{"compound": "gaseous SnMe2(CF3)", "system": "name: dimethyl(trifluoromethyl)tin", "method": "ωB97M-V without VV10//ωB97X-D3(BJ)", "remark": "not checked against measurements", "mean static electronic polarizability [Å³]": 12.7}
{"compound": "gaseous TiEt", "system": "name: ethyltitanium", "method": "ωB97M-V without VV10//ωB97X-D3(BJ)", "remark": "not checked against measurements", "mean static electronic polarizability [Å³]": 18.9}
{"compound": "gaseous GaMe3(C2H4)", "system": "name: (ethylene)trimethylgallium", "method": "ωB97M-V without VV10//ωB97X-D3(BJ)", "remark": "not checked against measurements", "mean static electronic polarizability [Å³]": 14.3}
{"compound": "gaseous Ge(SH)", "system": "name: (sulfanyl)germanium", "method": "ωB97M-V without VV10//ωB97X-D3(BJ)", "remark": "not checked against measurements", "mean static electronic polarizability [Å³]": 8.95}
{"compound": "gaseous GeF4(NH3)", "system": "name: amminetetrafluorogermanium", "method": "ωB97M-V without VV10//ωB97X-D3(BJ)", "remark": "not checked against measurements", "mean static electronic polarizability [Å³]": 5.96}
{"compound": "gaseous GaCl(NH2)", "system": "name: amidochlorogallium", "method": "ωB97M-V without VV10//ωB97X-D3(BJ)", "remark": "not checked against measurements", "mean static electronic polarizability [Å³]": 8.48}
{"compound": "gaseous P(SiH3)", "system": "name: (silyl)phosphorus", "method": "ωB97M-V without VV10//ωB97X-D3(BJ)", "remark": "not checked against measurements", "mean static electronic polarizability [Å³]": 8.56}
{"compound": "gaseous GeH2F2", "system": "name: difluorogermane", "method": "ωB97M-V without VV10//ωB97X-D3(BJ)", "remark": "not checked against measurements", "mean static electronic polarizability [Å³]": 4.46}
{"compound": "gaseous GeF4(NMe3)", "system": "name: tetrafluoro(trimethylamine)germanium", "method": "ωB97M-V without VV10//ωB97X-D3(BJ)", "remark": "not checked against measurements", "mean static electronic polarizability [Å³]": 11.1}
{"compound": "gaseous ScCl3(OMe2)", "system": "name: trichloro(dimethyl ether)scandium", "method": "ωB97M-V without VV10//ωB97X-D3(BJ)", "remark": "not checked against measurements", "mean static electronic polarizability [Å³]": 15.8}
{"compound": "gaseous HfOF", "system": "name: fluorooxohafnium", "method": "ωB97M-V without VV10//ωB97X-D3(BJ)", "remark": "not checked against measurements", "mean static electronic polarizability [Å³]": 10.4}
{"compound": "gaseous Ru(cod)", "system": "name: (1,5-cyclooctadiene)ruthenium", "method": "ωB97M-V without VV10//ωB97X-D3(BJ)", "remark": "not checked against measurements", "mean static electronic polarizability [Å³]": 18.4}